CuZnBi (1 1 0) surface (space group F-43m), t_film = 6.6 Å by HISS (remark: doubtful: it includes the strain energy of another functional's geometry) -> surface energy 0.53 J/m²
Ag₃Cu₂ (space group I4/mmm), nickel on the copper site, 1 of 10 replaced by MACE-MPA-0 (machine-learned potential) -> substitution energy 0.18 eV
CaInB₂O₆ (space group R-3), gallium on the indium site, 1 of 4 replaced by r²SCAN -> lattice constant a 4.875 Å, lattice constant c 16.43 Å, mean distance from the doped site to its 6 nearest neighbours 2.004 Å, change in volume per atom -2.287 %
Zr₆IrSb₂ (space group P-62m), arsenic on the antimony site, 8.33% As doping by r²SCAN -> lattice constant a 7.848 Å, lattice constant c 3.665 Å, mean distance from the doped site to its 9 nearest neighbours 2.929 Å, change in volume per atom -0.712 %
CdZn₅Se₃Te₃ (space group Cm), antimony on the selenium site (site 2 of 3), 1 of 9 replaced by PBEsol (remark: doubtful) -> net spin moment of the cell 0.251 μB, largest spin moment on one atom 0.046 μB
Ca₂Pt₃NiSi₄ (space group P-4m2) by r²SCAN -> lattice constant a 4.131 Å, lattice constant c 9.894 Å
Pt₅In, (010)-cut slab, roughly 12 angstroms thick by HSE06 -> density of states within about 0.2 eV of the Fermi level 0.627 states/eV per atom
In₂Al (space group C2/c) by r²SCAN -> volume 23.3 Å³ per atom